Within HSE06 hybrid DFT, a fluorine–germanium defect pair (F_C–Ge_Si) in 4H-SiC (P63mc, #186) (4H polytype, charge 0, spin 1/2, on the hexagonal site of Si and the quasi-cubic site of C, about C1 symmetry, nucleus: Si with 4 C at 1.89 to 1.90 Å, 2.66 Å from the atom with the most spin) (remark: the isotropic part lacks core polarization) is found to have an isotropic hyperfine interaction with the ²⁹Si nucleus of -17.7 MHz and a silicon-29 dipolar hyperfine coupling constant (A∥ − A_iso)/2 of -1.91 MHz.